Computed values

Task: estimate the hybrid DFT (HSE06) result for monoclinic Zr3CN2 (space group Cm) (remark: doubtful: it includes the strain energy of another functional's geometry).
Answer: heat of formation -1.1 eV atom⁻¹

Q: What does MACE-MPA-0 (machine-learned potential) give for hexagonal In2As (space group P63/mmc)?
A: The heat of formation is 0.0 eV atom⁻¹.

Q: What does DFT (PBEsol) give for rhombohedral Al5In2As4Sb3 (space group R3m)?
A: The heat of formation is -0.2 eV atom⁻¹.

Q: What does PET-OMAD-S+D3(BJ) (machine-learned potential) give for triclinic Zn4Cd2Se4STe (space group P1)?
A: The heat of formation is -0.5 eV atom⁻¹.